With r²SCAN-L, we obtain for AlCu$_{2}$Mo$_{3}$ in P4/mmm a mean atomic volume of 14 Å³ per atom. Calculations on Cs3Rb3Cl2Br4 in C2 with MACE-MPA-0 (machine-learned potential) yield a formation energy per atom of -1.9 eV per atom. With PET-OMAD-S (machine-learned potential), we obtain for GaAuPdCa in R3m a mean atomic volume of 20 Å³ per atom. With LAK, we obtain for VMoSi$_{2}$ in P2/m a near-Fermi-level density of states (DOS, window half-width ≈ 0.2 eV) of 0.627 states/eV per atom and a mean Fermi velocity ⟨v$_{F}$⟩ of 5.594 10⁵ m/s. With r²SCAN, we obtain for SnMgF$_{6}$ in Fm$\bar{3}$m (pressure: 4 GPa) a mean atomic volume of 15 Å³ per atom. With vdW-DF-cx, we obtain for VNbTaN$_{3}$ in P3 a near-Fermi-level density of states (DOS, window half-width ≈ 0.4 eV) of 0.283 states/eV per atom. With GGA-PBEsol, we obtain for CuAuAgSbTe$_{4}$ in P222 (at the lattice parameters of AgAuCuVTe$_{4}$) a theoretical VBM–CBM gap of 0.0 eV. Calculations on CaSrSb$_{4}$ in P$\bar{1}$ (under biaxial strain of -1% in the (001) plane) with r²SCAN+rVV10 yield a mean atomic volume of 30 Å³ per atom. With EAM (force field), we obtain for Pt$_{2}$Cu$_{3}$Ag in P3m1 a bulk modulus B of 145 GPa. Calculations on GaInSSe in P6$_{3}$mc with rVV10 yield a mean atomic volume of 26 Å³ per atom. With GGA-PBEsol, we obtain for Be$_{4}$KAs$_{3}$ in P4/mmm a CBM effective mass of 0.39 m_0. Calculations on SrHOI in P6$_{3}$mc (under biaxial strain of -3% in the (0001) plane) with HSE yield a theoretical E$_{g}$ (direct) of 4.453 eV.